Computed values

Q: What does rev-vdW-DF2 give for an ordered monolayer of the alkyne C8H6 (R-C≡CH → RCC* + ½ H2, R = phenyl) on clean Cu(100) (molecules packed at 5.26 per nm², 2 to a cell) (remark: this kind of calculation missed its lab check; such changes were mostly too negative)?
A: The work function difference (coated minus uncoated) is -1.66 eV.

Task: estimate the ωB97M-V//r²SCAN+rVV10 result for the etch step F2(g) → 2 F (together on 1 Hf), with the surface's Hf-O and O-O formed, and O-Hf parted (F2 breaking its F-F bond) on bare amorphous HfO2 (1.19 nm² cell) (remark: not checked against measurements; one patch of a glass that a learned potential made; other bonds change too).
Answer: product energy with respect to the separated reactants -3.65 eV

Task: estimate the ωB97M-V//ωB97X-D3(BJ) result for the gas-phase dissociative ionization e⁻ + YCl2(NHtBu) → YCl2 + NHtBu⁺ (rearranged) + 2 e⁻ (remark: not checked against measurements).
Answer: thermodynamic threshold energy at 0 K 9.06 eV

Task: estimate the r²SCAN-D4//ωB97X-D3(BJ) result for an intermediate of the gas-phase ligand exchange Ir(cod)Cp + AlCl3 → Ir(cod)Cl + AlCpCl2 (singlet, with both the old and the new bonds; cod: 1,5-cyclooctadiene) (remark: not checked against measurements).
Answer: H − H(separated reactants) at 298 K -38.8 kJ mol⁻¹

Task: estimate the HISS result for Sn on Zn's site in wurtzite ZnO (P63mc) (net spin 0 μB at charge +2 and 1 μB at charge +1) (remark: this method missed its lab check).
Answer: (2+/+) double donor level above the valence band 3.10 eV and (2+/+) double donor level below the conduction band 0.36 eV

Q: What does LAK on r²SCAN geometries give for a Ga atom (bonded to 4 O; 3.74 Å from the defect) at an O vacancy (charge 0; the missing O was bonded to 3 In and 1 Ga; nearest metals In at 1.8 Å, In at 2.0 Å, Ga at 2.1 Å, In at 2.7 Å and Ga at 3.7 Å) in non-crystalline In-Ga oxide of metal composition In:Ga = 3:1 (remark: such values missed their lab check; a learned potential made the glass; it may ionize in a larger cell)?
A: The nuclear quadrupole coupling constant C_Q of ⁷¹Ga is 22.7 MHz.

Q: What does ωB97X-D3(BJ) give for gaseous GeF(hmds)⁺ (doublet, cation of: (bis(trimethylsilyl)amido)fluorogermanium)?
A: The Hirshfeld charge on Ge is 0.56 e, the Hirshfeld charge on F is -0.21 e, the stockholder charge on the hexamethyldisilazide ligand is 0.64 e, the Hirshfeld spin population on the Ge atom is 0.04, the Hirshfeld spin population on the F atom is 0.03 and the Hirshfeld spin population on the bis(trimethylsilyl)amido ligand is 0.94.

Task: estimate the TASK on r²SCAN geometries result for AlP (space group F-43m) doped with 3.8×10²⁰ cm⁻³ Ge occupying 1.56% of the Al sublattice (neutral dopants in a periodic supercell, undoped r2SCAN lattice parameters, without SOC) (remark: not checked against measurements; dopant states pin the Fermi level, so the carrier count is an estimate).
Answer: Fermi energy measured from the bottom of the conduction band for rigid filling of the undoped host bands with as many electrons 0.097 eV and DOS(EF) of the pristine host under equivalent rigid-band electron doping 1.4e+21 per eV per cm³

Q: What does DFT-r2SCAN give for a nearest-neighbor Mg_Si–N_O pair in α-quartz silicon(IV) oxide (No. 154) (energetically preferred configuration in each charge state) (remark: the supercell may bias an open shell's anisotropy; not checked against measurements)?
A: The sensitivity of the defect formation energy to biaxial tensile strain in the (001) plane, charge state +2, electron chemical potential at the VBM is -47 meV/%, the dE_f/dε for uniaxial stress ∥ [100] (ε > 0 in tension, q = +2, EF = E_VBM, min. over orientations) is -43 meV/% and the max. dE_f/dε over orientations (uniaxial stress ∥ [100], tensile ε > 0, q = +2, EF = E_VBM) is 1 meV/%.

Task: estimate the DFT-r2SCAN result for migration of the Fe_Ga–Vac_Ga pair in ZB gallium monoarsenide (path: the lowest for long-range travel, charge -3) (remark: this method missed its lab check).
Answer: volume of migration, defined as +∂Em/∂p -0.4 Å^3, strain derivative of the migration barrier for biaxial strain in the (001) plane (tensile positive), minimum over orientations -27 meV/%, dE_m/dε for in-plane biaxial strain, (001) plane (ε > 0 in tension, max. over orientations) 54 meV/%, lowest (signed) strain coefficient of the migration energy among orientations, under uniaxial tension along [110] -40 meV/% and highest change in migration barrier per unit tensile strain over all orientations, uniaxial stress along [110] 35 meV/%

Task: estimate the rev-vdW-DF2 result for Al at the coincidence interface of Ru(0001) with two sheets of graphene (solute coverage of one atom per 0.82 nm², surface unit cells matched 13:16, relative rotation 13.9°, -1% and -1% strain on graphene) (remark: the same calculation in r2SCAN missed its lab check; an idealized interface, with no sites tried inside the graphene).
Answer: Rice-Wang strengthening potency per solute atom for solute remaining on graphene after fracture (negative for an embrittler) 3.78 eV

Task: estimate the result of a mean-field microkinetic model on optB88-vdW//rev-vdW-DF2 (worse than guessing on published processes) for thermal ALD of CoSi2 on Co/Si-terminated CoSi2(110) from Co(iPr-amd)2, then SiH3CH3 (doses: 10 Pa for 2 s then 100 Pa for 10 s, with 5 s purges, iPr-amd: N,N'-diisopropylacetamidinate) (remark: this model missed its lab check; the precursor already loosens a ligand as it lands; the model has no sink for the precursor's carbon, so any that stays limits growth; no growth of CoSi2, with solid SiC favoured; that may be false, as this functional puts deposition too far uphill).
Answer: net per-cycle Co growth at 400 °C 0.00 atoms/nm² and net per-cycle Si growth at 400 °C 0.00 atoms/nm²

Q: What does DFT-PBEsol give for a 5-atom Pt cluster on the β-Si3N4(10-10) surface with NH2 and NH groups at 4.5 and 4.5 per nm², respectively (most stable cluster geometry obtained, surface reaction not included) (remark: the same calculation in r2SCAN+rVV10 missed its lab check; may include a change of the surface itself; a lower flat form between the capping groups may have been missed; the flat form isn't level)?
A: The formation energy per atom relative to the bulk metal is 1.88 eV and the energy cost of dividing into two surface-bound clusters with 3 and 2 atoms is 2.46 eV.

Task: estimate the optB88-vdW//rev-vdW-DF2 result for CH2CH2OH on CO/Mo(110) at a precoverage of 10.7 CO/nm² (1.12 nm² surface supercell) (remark: the same calculation in rev-vdW-DF2 missed its lab check on clean surfaces).
Answer: ΔEf (vs. CH4(g), H2O(g), H2(g)) 1.97 eV and adsorption energy penalty vs. the clean surface (positive = weaker binding) 1.09 eV

Task: estimate the DFT-r2SCAN result for an O atom (bonded to 1 In and 3 Ga at 1.95 to 2.24 Å) in non-crystalline In-Ga oxide of metal composition In:Ga = 1:2 (quenched sample no. 6, free of defects) (remark: such values missed their lab check; a learned potential made the glass).
Answer: C_Q (e²qQ/h) of ¹⁷O -2.40 MHz and EFG tensor asymmetry 0.22

Q: What does DFT-r2SCAN give for an extra Rh atom in amorphous TiSi2O6 (charge +2, mean over cells' lowest sites) (remark: a learned potential made the glass)?
A: The Bader charge on the Rh atom is 1.12 e and the net spin moment is 1 μ_B.

Task: estimate the RPBE on r²SCAN geometries result for vacancy-mediated cobalt diffusion in niobium disilicide (No. 180) (occupying the Nb lattice site, associated with a missing Nb atom) (remark: not checked against measurements).
Answer: vacancy–solute binding energy, positive for attraction 0.24 eV

Task: estimate the DFT-HSE06 result for a nearest-neighbor Sc_Al–Ti_Al pair in wurtzite aluminium nitride (charge 0, spin 1/2, about Cs symmetry, nucleus: Al with 4 N at 1.88 to 1.91 Å, 2.98 Å from the atom with the most spin, mean of 2 alike) (remark: the isotropic part lacks core polarization).
Answer: smallest-magnitude principal component of A(²⁷Al) 2.69 MHz, intermediate-magnitude principal value of the ²⁷Al hyperfine tensor 2.99 MHz and ²⁷Al principal hyperfine constant Aii (largest in magnitude) 4.66 MHz

Task: estimate the PBEsol ΔSCF on r²SCAN geometries result for a nearest-neighbor Al_Ga–Li_i pair in hexagonal gallium mononitride (charge +1, atom: Al with 4 N at 1.89 to 1.92 Å, part of the defect) (remark: such values missed their lab check, which had only other elements).
Answer: Al 2p XPS chemical shift vs. Al on the Ga site (q = 0) 0.43 eV

Q: What does PBEsol on r²SCAN geometries give for one impact of a neutral 25 eV Ne atom on bare W(110) (incident along the normal, aimed at a point 0.1 Å from the highest W atom, on a line that passes 0.10 Å from W at the top and 1.48 Å from W 2.1 Å below the top, slab at 0 K, at the moment of the greatest force on the projectile) (remark: not checked against measurements; one trajectory, not a mean)?
A: The potential energy U, with U = 0 for the slab at rest and the projectile infinitely far away is 22.15 eV.

Task: estimate the DFT-PBEsol result for planar-constrained hexagonal h-AlN with 4.17% of the cations replaced by In and 4.17% by Y (no applied stress, one SQS realization with cell contents Al44In2Y2N48) (remark: the same calculation in HSE06 missed its lab check).
Answer: theoretical bandgap (counting any defect levels) 2.71 eV

Q: What does r²SCAN with a full core hole give for an O atom (neighbours Zn at 2.01 Å (which has 4 O), Zn at 2.10 Å (4 O), In at 2.13 Å (4 O), In at 2.28 Å (6 O); 2.85 Å from the defect) at an O vacancy (charge 0; the missing O was bonded to 1 In, 1 Ga and 2 Zn; nearest metals Ga at 1.6 Å, Zn at 1.8 Å, In at 2.2 Å, Zn at 2.6 Å and Ga at 3.5 Å) in low-density a-InGaZnO4 model with ρ = 5.53 g·cm⁻³ (remark: such values missed their lab check; a learned potential made the glass)?
A: The O K-edge onset energy relative to that of the same atom in the defect-free cell is -0.33 eV and the O K-edge NEXAFS centroid shift referenced to the same atom without the defect is -0.07 eV.

Q: What does HISS give for Cl on P's site in zinc-blende GaP (F-43m) (net spin 0 μB at charge +2 and 1 μB at charge +1) (remark: one charge is never the lowest (negative U))?
A: The ΔQ (+2/+1) is 0.69 amu^½ Å and the largest shift in atomic position between the relaxed +2 and +1 charge states is 0.04 Å.

Q: What does DFT-r2SCAN give for a Ga atom (bonded to 4 O at 1.82 to 1.92 Å) (the higher in coupling of 2 such) in non-crystalline Ga-Zn oxide of metal composition Ga:Zn = 2:1 (quenched sample no. 7, free of defects) (remark: such values missed their lab check; a learned potential made the glass)?
A: The nuclear quadrupole coupling constant C_Q of ⁷¹Ga is -10.4 MHz and the EFG tensor asymmetry is 0.24.

Task: estimate the r²SCAN on r²SCAN+rVV10 geometries result for the reaction Si-O + H2 → Si-H + H-O of one molecule with one Si-O bond in a-SiO_x with x = 1.5 (simulation cell: Si44O66) (attack at the Si of one SiO4 unit, 1.6 Å bond taken as typical, leaving O shared by 2 Si with a bridging angle of 156°) (remark: the same calculation in r2SCAN+rVV10 missed its lab check on reaction energies; the glass is a bond-switching model; the attacked bond doesn't fully break).
Answer: ΔEr with respect to the isolated gas molecule and the empty glass host (exothermic if < 0) 1.68 eV

Q: What does DLPNO-CCSD(T)/CBS//B3LYP-D4 plus ωB97M-V/SMD solvation give for the aqueous Ge–Si oxidation reaction between H2O2 and the GeH2F–SiH3 molecular cluster model of SiGe (microsolvated by 3 additional H2O, c(etchant) = 1 mol/L, oxidation in multiple steps) (remark: this method missed its lab check; the change with temperature is unreliable; ωB97M-V's barriers for Ge and SiGe are far above those from measured etch rates)?
A: The lg(k/s⁻¹) per bond from Eyring theory at 80 °C and c(etchant) = 1 mol/L is -5.7.

Task: estimate the ωB97M-V/SMD//B3LYP-D4 with 12 explicit outer waters result for [Pb(C2H3O2)2(H2O)] in water (roughly square pyramidal, singlet, ligand bound by 4 carboxyl O; ligand, in any protonation state: acetate).
Answer: intrinsic atomic orbital charge summed over the explicit outer waters -0.16 e

Q: What does HSE06 on r²SCAN+rVV10 geometries give for In-doped tetragonal (P42/nmc) ZrO2 with In on 6.25% of cation sites and compensating vacancies on 1.56% of O sites (film constrained in plane to the (111) net of the polar phase, biaxially strained by -2%, own lowest-energy orientation, alloy modeled by one Zr30In2O63 SQS) (remark: not checked against measurements)?
A: The highest occupied level relative to that of the polar Pca2_1 film, aligned at the anions is -0.07 eV and the lowest unoccupied level relative to that of the polar Pca21 film, aligned at the anions is 0.24 eV.

Q: What does PBEsol on r²SCAN geometries give for an O vacancy (2.1 Å into the monoclinic HfO2(001) from the electrode's outer plane; nearest its centre are Hf at 1.8 Å, Ta at 2.2 Å and Hf at 2.2 Å) in a stack of TaC(001)/monoclinic HfO2(001)/TaC(001) (remark: atoms' shifts narrowly missed their lab check; one small model of the interface; the stack has a lower, rebuilt form; atoms move off their sites)?
A: The defect-induced initial-state Ta 4f core-level shift for one atom 3.5 Å from the defect center is 0.02 eV, the defect-induced initial-state Hf 4f core-level shift for one atom 3.6 Å from the defect center is -0.12 eV, the defect-induced initial-state O 1s core-level shift for one atom 3.6 Å from the defect center is 0.11 eV, the defect-induced initial-state Ta 4f core-level shift for one atom 3.8 Å from the defect center is 0.01 eV and the defect-induced initial-state O 1s core-level shift for one atom 3.8 Å from the defect center is 0.67 eV.

Q: What does harmonic transition-state theory on optB88-vdW//rev-vdW-DF2 give for the reaction Ru(chd)(CO)3* → Ru(cyclo[CH2CHCHCHCHCH])(CO)3* + H* on Al/Ru-terminated RuAl(110) (chd: 1,3-cyclohexadiene) (remark: the same calculation in rev-vdW-DF2 missed its lab check on barriers; a ligand is bound by another atom than usual; the barrier may be far too high, as the path may not begin at the reactant's lowest pose)?
A: The lg(k_rev/s⁻¹) at 300 °C, site-normalised, unit coverages is -2.2.

Q: What does r²SCAN + harmonic transition-state theory give for B migration by the interstitial mechanism in Pd2Si (P-62m) (in the slowest direction, nearly isotropic) (remark: not checked against measurements)?
A: The log₁₀ D (D in m²/s) at 100 °C is -23.1, the log₁₀ D (D in m²/s) at 400 °C is -15.7, the log₁₀ D (D in m²/s) at 800 °C is -12.3, the activation energy for diffusion from the Arrhenius slope at 400 °C is 1.23 eV and the common logarithm of the diffusion frequency factor D₀ in m²/s at 400 °C is -6.5.

Task: estimate the RPBE//rev-vdW-DF2 result for the reaction Hf(N(CH3)2)4(NH2)* → Hf(HN(CH3)2)(N(CH3)2)3(NH)* on Hf/N-terminated HfN(100) (remark: this method puts whole depositions too far uphill).
Answer: ΔE_rxn (species adsorbed separately) 0.08 eV